Computed values

[RPBE] N at the Σ7 (321)[-111] symmetric tilt grain boundary in fcc Ir, 1.21 solute atoms per nm² (remark: the same calculation in r2SCAN missed its lab check): segregation energy from its most stable site in bulk Ir (negative if bound) (most stable site) = -1.00 eV